Crystal	Symmetry	System	Theory	Calculated largest spacing between adjacent energy levels near the Fermi level [eV]	Calculated gap between the highest occupied and lowest unoccupied levels [eV]
Se2F	P1, no. 1	-	TASK	1.657	1.657
Cs3CoCl5	I4/mcm, no. 140	Br_Cl center (next to 1 Co), substituted fraction x = 1/20	DFT-r2SCAN	2.152	2.152